Computed values

crystal & symmetry & method & ⟨ε$_2$^inter⟩ (800–2500 nm) \\
\hline
ZnNi$_2$Se$_3$ & P$\bar{3}$m1 & r2SCAN meta-GGA & 30 \\